Simulation summary

Crystal  Case  Method  Remark  Energy of the saddle point relative to the starting site (without zero-point energy) [eV]
inward diffusion of F at the Si-terminated C54-TiSi2(111) surface  axes a < b < c, 1.5 F atoms/nm², from its most stable site up to 2.15 Å deep to that 2.15 to 4.3 Å deep  RPBE on rescaled rev-vdW-DF2 geometries  not checked against measurements; the clean surface is partly reconstructed; a lower route may have been missed; not the effective barrier, as the route passes a lower minimum that would trap the atom  0.59
inward migration of B at the N-terminated (10-11) surface of ε-TaN  B coverage 1.2 atoms/nm², from the most stable surface site to the most stable subsurface site up to 2.15 Å deep  BEEF-vdW on rescaled rev-vdW-DF2 geometries  not checked against measurements; a lower route may have been missed; the saddle leads to a state with a displaced host atom; not the effective barrier, as the route passes a lower minimum that would trap the atom  2.35
inward migration of phosphorus at the Si/Ti-terminated (210) surface of TiSi  axes b < c < a, 1.0 P atoms/nm², from its most stable site up to 2.15 Å deep to that 2.15 to 4.3 Å deep  RPBE on rescaled rev-vdW-DF2 geometries  not checked against measurements; metastable, as a structure with a displaced host atom lies over 1 eV lower; the saddle leads to a state with a displaced host atom; not the effective barrier, as the route passes a lower minimum that would trap the atom  1.17
outward diffusion of P at the Al-terminated Al3Ti(110) surface  1.4 P atoms/nm², from its most stable site up to 2.15 Å deep to that on the surface  BEEF-vdW on rescaled rev-vdW-DF2 geometries  not checked against measurements; a host atom moved far off its site; metastable, as a structure with a displaced host atom lies over 1 eV lower; the saddle leads to a state with a displaced host atom; not the effective barrier, as the route passes a lower minimum that would trap the atom  0.19
outward silicon transport at the (111)-oriented iridium surface  silicon at 1.7 atoms/nm², subsurface-to-surface, from the lowest-energy site 2.15–4.3 Å deep to the lowest-energy surface site  BEEF-vdW on rescaled rev-vdW-DF2 geometries  not checked against measurements; metastable, as a structure with a displaced host atom lies over 1 eV lower; the saddle leads to a state with a displaced host atom; not the effective barrier, as the route passes a lower minimum that would trap the atom  0.04
inward N diffusion at stepped Rh(211)  θ_N = 5.6 nm⁻² (4 atoms/cell), least-bound atom, IS: lowest subsurface minimum at depth ≤ 2.15 Å, FS: lowest minimum at depth 2.15–4.3 Å, rest of the adlayer still adsorbed  RPBE on rescaled rev-vdW-DF2 geometries  not checked against measurements; not the effective barrier, as the route passes a lower minimum that would trap the atom  1.86
migration of atomic hydrogen out toward the stepped (10-15) face of ruthenium  1.0 H/nm², most stable site at 2.15–4.3 Å depth → most stable site at depth ≤ 2.15 Å  rev-vdW-DF2  not checked against measurements; not the effective barrier, as the route passes a lower minimum that would trap the atom  0.54
inward diffusion of O at the Al/Ni-terminated NiAl(110) surface  the most weakly bound atom of an adsorbed layer of 5.7 O atoms/nm² (4 per cell), with the others left on the surface, from its most stable site up to 2.15 Å deep to that 2.15 to 4.3 Å deep  BEEF-vdW on rescaled rev-vdW-DF2 geometries  not checked against measurements; not the effective barrier, as the route passes a lower minimum that would trap the atom  1.14
inward hopping of O at the Si termination of IrSi(011)  axis order b < a < c, weakest-bound atom of the adsorbed O layer, 5.1 nm⁻² or 4 per cell, with the others on the surface, most stable site (depth ≤ 2.15 Å) to most stable site (depth 2.15–4.3 Å)  rev-vdW-DF2  not checked against measurements; the layer reconstructs the surface, and other reconstructions may be lower; a whole plane shifted sideways, so it may depend on the slab's size; metastable, as a structure with another adatom moved lies lower; the saddle leads to a state with a displaced host atom; the saddle leads to a state with another adatom moved; not the effective barrier, as the route passes a lower minimum that would trap the atom  1.44
Cl out-diffusion at the Ni-terminated δ-Ni2Si(100) surface  axes b < a < c, 1.9 Cl atoms/nm², from its most stable site 2.15 to 4.3 Å deep to that on the surface  BEEF-vdW on rescaled rev-vdW-DF2 geometries  not checked against measurements; a whole plane shifted sideways, so it may depend on the slab's size; metastable, as a structure with a displaced host atom lies over 1 eV lower; the saddle leads to a state with a displaced host atom; not the effective barrier, as the route passes a lower minimum that would trap the atom  0.00
inward diffusion of F at the Co/Si-terminated CoSi2(110) surface  1.2 F atoms/nm², from its most stable site up to 2.15 Å deep to that 2.15 to 4.3 Å deep  BEEF-vdW on rescaled rev-vdW-DF2 geometries  not checked against measurements; not the effective barrier, as the route passes a lower minimum that would trap the atom  0.20
outward diffusion of F at the Si-terminated hexagonal MoSi2(10-11) surface  the most weakly bound atom of an adsorbed layer of 5.6 F atoms/nm² (4 per cell), with the others left on the surface, from its most stable site 2.15 to 4.3 Å deep to that up to 2.15 Å deep  RPBE on rescaled rev-vdW-DF2 geometries  not checked against measurements; metastable, as a structure with a displaced host atom lies lower; the saddle leads to a state with a displaced host atom; not the effective barrier, as the route passes a lower minimum that would trap the atom  0.06
outward diffusion of F at the Sc-terminated ScSi(010) surface  axes c < a < b, the most weakly bound atom of an adsorbed layer of 10.3 F atoms/nm² (6 per cell), with the others left on the surface, from its most stable site up to 2.15 Å deep to that on the surface  RPBE on rescaled rev-vdW-DF2 geometries  not checked against measurements; metastable, as a structure with another adatom moved lies lower; the saddle leads to a state with another adatom moved; not the effective barrier, as the route passes a lower minimum that would trap the atom  -0.02